r2SCAN+D3(BJ)-ATM predicts that ZrPtS$_{4}$ (zirconium platinum sulfide) (No. 10) (-0.8% biaxial strain parallel to (100)) has a total energy per atom referenced to zero strain of 1.256 meV/atom and an avg. in-plane stress (+ = tension) of -1.213 GPa.
GFN1-xTB (tight binding) predicts that hexagonal InN (-0.5% biaxial strain parallel to (11$\bar{2}$0)) has a total energy per atom referenced to zero strain of 0.348 meV/atom and an avg. in-plane stress (+ = tension) of -0.649 GPa.
MACE-MPA-0 (machine-learned potential) predicts that α-Si$_{3}$N$_{4}$ (-2.4% biaxial strain parallel to (10$\bar{1}$0)) has a total energy per atom referenced to zero strain of 18.71 meV/atom and an avg. in-plane stress (+ = tension) of -12.06 GPa.
DFT (LDA) gives Ga$_{3}$P$_{2}$As (No. 156) (uniaxial strain ∥ [0001]: +1.5%) a total energy per atom referenced to zero strain of 2.240 meV/atom and a uniaxial stress (+ tensile, − compressive) of 2.349 GPa.
DFT-PBE gives GeSc$_{2}$Se$_{2}$Te$_{2}$ (No. 119) (uniaxial strain ∥ [100]: +0.75%) a total energy per atom referenced to zero strain of 0.434 meV/atom and a uniaxial stress (+ tensile, − compressive) of 0.862 GPa.
MACE-MPA-0 (machine-learned potential) predicts that alpha-Sn$_{2}$P$_{2}$O$_{7}$ (No. 14) (-0.5% biaxial strain parallel to (001)) has a total energy per atom referenced to zero strain of 0.162 meV/atom and an avg. in-plane stress (+ = tension) of -0.318 GPa.
DFT-r2SCAN predicts that BaPbSn2O6 (Amm2) (-1% biaxial strain in the (001) plane) has a total energy per atom referenced to zero strain of 2.830 meV/atom and an avg. in-plane stress (+ = tension) of -3.311 GPa.
PET-OMat-S (machine-learned potential) predicts that murashkoite (FeP) (+4.5% equibiaxial strain in (001), other strain components zero) has a total energy per atom referenced to zero strain of 58.03 meV/atom and an avg. in-plane stress (+ = tension) of 16.21 GPa.
MACE-MPA-0 (machine-learned potential) gives Pd2Ni2GeSi3 (Pm) (-3.6% biaxial strain in the (010) plane, other dimensions held) a total energy per atom referenced to zero strain of 45.92 meV/atom and an avg. in-plane stress (+ = tension) of -16.33 GPa.
DFT (LDA) gives Te (No. 221) (-2.4% biaxial strain parallel to (001)) (remark: doubtful: it includes the strain energy of another functional's geometry) a total energy per atom referenced to zero strain of -0.738 meV/atom.
PET-OMAD-S (machine-learned potential) gives Ruddlesden-Popper Sr2ZrO4 (I4/mmm) (-1.6% uniaxial strain along [001]) a total energy per atom referenced to zero strain of 2.513 meV/atom and a uniaxial stress (+ tensile, − compressive) of -3.341 GPa.
DFT-PBE gives Si5C3 (P-43m) (+3% biaxial strain in the (001) plane) a total energy per atom referenced to zero strain of 19.78 meV/atom and an avg. in-plane stress (+ = tension) of 8.342 GPa.
DFT-PBEsol gives cassiterite (SnO$_{2}$) (+2.4% equibiaxial strain in (110), other strain components zero) a total energy per atom referenced to zero strain of 21.79 meV/atom and an avg. in-plane stress (+ = tension) of 11.24 GPa.
PET-OMAD-S (machine-learned potential) predicts that ordered Si$_{0.5}$Ge$_{0.5}$ (No. 156) (+1.2% biaxial strain parallel to (0001)) has a total energy per atom referenced to zero strain of 3.184 meV/atom and an avg. in-plane stress (+ = tension) of 1.964 GPa.
DFT-r2SCAN predicts that Si$_{4}$GeC$_{3}$ (No. 215) (uniaxial strain ∥ [111]: +2%) has a total energy per atom referenced to zero strain of 5.348 meV/atom and a uniaxial stress (+ tensile, − compressive) of 6.756 GPa.
DFT-PBEsol predicts that CdHgZn$_{2}$S$_{4}$ (cadmium mercury zinc sulfide) (No. 156) (+2.4% equibiaxial strain in (0001), other strain components zero) has a total energy per atom referenced to zero strain of 10.32 meV/atom and an avg. in-plane stress (+ = tension) of 3.174 GPa.